Computed values

When a neutral In-on-Sb antisite in In3SbSe2 in I4/mmm (30-atom cell) is calculated with DFT-r2SCAN, the density of states within about 0.4 eV of the Fermi energy is 0.295 states/eV per atom.

When a neutral W vacancy in TaWS4 in P-6m2 (24-atom cell) is calculated with rev-vdW-DF2, the density of states within about 0.4 eV of the Fermi energy is 0.647 states/eV per atom.

We ran DFT-PBEsol on a $\mathrm{V_{W}}^{0}$ center (site 3 of 3) in ordered W$_{0.75}$Mo$_{0.25}$O$_2$ in #8 (periodic cell with 36 atoms) and found that its density of states within about 0.4 eV of the Fermi energy is 0.181 states/eV per atom.

When Sc$_5$GeSe$_5$ in #12 is calculated with SG4, the density of states within about 0.4 eV of the Fermi energy is 0.246 states/eV per atom.

We ran DFT-r2SCAN on NiRhMg$_2$Sb$_2$ in #72 and found that its density of states within about 0.4 eV of the Fermi energy is 0.548 states/eV per atom.

When a $\mathrm{Ge_{Ti}}$ center in Ti$_2$ZrHfN$_4$ in #123 (1 of 8 replaced) is calculated with DFT-HSE06, the density of states within about 0.4 eV of the Fermi energy is 0.313 states/eV per atom.

When ordered Ba0.5Ca0.5TaO3 in P4/mmm, tetragonal is calculated with DFT-HSE06, the density of states within about 0.4 eV of the Fermi energy is 0.222 states/eV per atom.

We ran DFT-HSE06 on a $\mathrm{V_{Ti}}^{0}$ center in SnNbTi$_2$ in #225 (periodic cell with 32 atoms) and found that its density of states within about 0.4 eV of the Fermi energy is 0.602 states/eV per atom.